- hexagonal AuC₂GaTi₄ [P-6m2]: r2SCAN-L average DOS within approximately ±0.4 eV of the Fermi level 0.576 states/eV per atom
- tetragonal CuMo [P4/mmm], W replacing Mo (WMo), 1 out of 16: HSE12s average DOS within approximately ±0.4 eV of the Fermi level 0.541 states/eV per atom